Calculated properties

| Formula | Space group | Functional | Remark | Energy relative to the R3m structure [meV/atom] |
|---|---|---|---|---|
| SiC | P-6m2 | LDA | doubtful: it includes the strain energy of another functional's geometry | 1274 |